First-principles data

r2SCAN+D3(BJ)-ATM predicts that a tin dopant on a sulfur site (site 1 of 2) in Sc$_{2}$S$_{3}$ (Fddd) (1 in every 24 substituted) has a total magnetic moment per cell of 1.94 Bohr magnetons and a highest spin moment of any atom of 0.498 Bohr magnetons.